[r2SCAN on r2SCAN+rVV10 geometries] bare Si(100) p(2×2) surface with tilted dimers, surface Si atom (bonded to 3 Si, and to C of the adsorbate; 0.2 Å below the adsorbate-free surface's top heavy atom) beside reacted GaEt3 (split into C4H10Ga (on Si) and C2H5 (on Si)), at a coverage of 0.85/nm² (remark: other products may be lower): ground-state QTAIM charge of Si = 0.83 e, final-state partial charge on Si from Bader analysis, including the charge of the core hole = -0.63 e
[r²SCAN] 4H-carborundum [P63mc], complex formed by an As substitutional on Si and a C interstitial (As_Si–C_i), 4H host, defect of charge -1 at the Si site having 4 C atoms between 1.89 and 1.90 Å away: net Bader charge of one silicon atom located 2.7 Å from the centre of the defect = 2.79 e, net Bader charge of one silicon atom located 2.9 Å from the centre of the defect = 2.77 e, net Bader charge of one silicon atom located 3.1 Å from the centre of the defect = 2.75 e, net Bader charge of one silicon atom located 3.2 Å from the centre of the defect = 2.77 e, net Bader charge of one carbon atom located 3.2 Å from the centre of the defect = -2.72 e, net Bader charge of one carbon atom located 3.3 Å from the centre of the defect = -2.72 e
[r2SCAN on r2SCAN+rVV10 geometries] dried a-SiO2 with strained, exposed Si atoms and 1.4 free OH groups per nm², surface Si atom (bonded to 4 O, and to O of the adsorbate; 1.5 Å below the adsorbate-free surface's top heavy atom) beside intact adsorbed HCOOH, at a coverage of 0.69/nm² (remark: one small patch, and a learned potential made the glass; the surface is metastable, as it has a lower form; at best metastable, as a reacted form is lower): ground-state QTAIM charge of Si = 3.22 e, final-state partial charge on Si from Bader analysis, including the charge of the core hole = 3.34 e
[r2SCAN on r2SCAN+rVV10 geometries] bare Ge(100) p(2×2) surface with tilted dimers, Si atom (bonded to N and 3 C) of intact adsorbed SiMe3(NMe2), at a coverage of 0.78/nm²: ground-state QTAIM charge of Si = 2.84 e, final-state partial charge on Si from Bader analysis, including the charge of the core hole = 2.01 e, increase in the adsorbate's Bader electron population with the core hole (an overestimate of the charge transfer) = 0.18
[r2SCAN on r2SCAN+rVV10 geometries] fluorinated monoclinic HfO2(-111), with 18.3 F per nm², Si atom (bonded to 2 N and 2 C) of intact adsorbed SiMe2(NMe2)2, coverage 0.76 per nm² (remark: the surface is metastable, as it has a lower form; a bond of the surface opens): ground-state QTAIM charge of Si = 2.89 e, final-state partial charge on Si from Bader analysis, including the charge of the core hole = 2.28 e, increase in the adsorbate's Bader electron population with the core hole (an overestimate of the charge transfer) = 0.11
[r2SCAN on r2SCAN+rVV10 geometries] bare NiSi(010), in the setting Pnma, whose b is the shortest axis, surface Si atom (bonded to 4 Ni and Si, and to S of the adsorbate; level with the adsorbate-free surface's top heavy atom) beside intact adsorbed COS, coverage 0.89 per nm² (remark: the thin slab distorts; the surface is metastable, as it has a lower form): ground-state QTAIM charge of Si = 0.75 e, final-state partial charge on Si from Bader analysis, including the charge of the core hole = -0.08 e
[r2SCAN on r2SCAN+rVV10 geometries] CoSi2(111) (bare, Si-Co-Si termination), surface Si atom (bonded to 3 Co and 2 Si, and to O of the adsorbate; level with the adsorbate-free surface's top heavy atom) beside intact adsorbed CO2, at a coverage of 0.91/nm²: ground-state QTAIM charge of Si = 1.12 e, final-state partial charge on Si from Bader analysis, including the charge of the core hole = 0.30 e
[r2SCAN on r2SCAN+rVV10 geometries] amorphous Si3N4 with 4.3 NH2 and 4.3 NH per nm², Si atom (bonded to H and 3 Cl, and to N of the surface) of intact adsorbed SiHCl3, coverage 0.86 per nm² (remark: one small patch, and a learned potential made the glass; the surface is metastable, as it has a lower form): ground-state QTAIM charge of Si = 2.82 e, final-state partial charge on Si from Bader analysis, including the charge of the core hole = 2.09 e, increase in the adsorbate's Bader electron population with the core hole (an overestimate of the charge transfer) = 0.33